Calculated properties

Q: What does r2SCAN on r2SCAN+rVV10 geometries give for a surface Co atom (bonded to H and 9 Co, and to Si of the adsorbate; 0.1 Å above the adsorbate-free surface's top heavy atom; one of 2 alike) beside the adsorbed product of the step SiH3(NiPr2) → SiH3* + NiPr2* on clean (0001) surface of cobalt (surface concentration Γ = 1.19 nm⁻²) (remark: the product may have lower forms)?
A: The ground-state partial charge on Co from Bader analysis is -0.04 e, the Bader charge on Co in the core-hole state, including the charge of the hole is -0.11 e, the Co local magnetic moment (spin part, ground state) is 1.53 Bohr magnetons and the m_spin at the Co site (core hole present) is 0.37 Bohr magnetons.